Computed values

Q: What does one-shot HSE06 on r²SCAN+rVV10 orbitals and geometries give for an isolated slab with 6 metal-atom layers built from bulk P21/c Hf0.5Zr0.5O2 in the (-111) orientation (Hf and Zr in alternate planes, with 2 H2O taken up on each face, doped with 1 Sr for Hf and 1 O vacancy per 44 Å² cell, dopants in the outermost cation layer at the face with the higher vacuum level before doping) (remark: the same calculation in r2SCAN+rVV10 missed its lab check)?
A: The Sr segregation energy relative to the central layer of the film, negative for favorable segregation is -2.072 eV per Sr.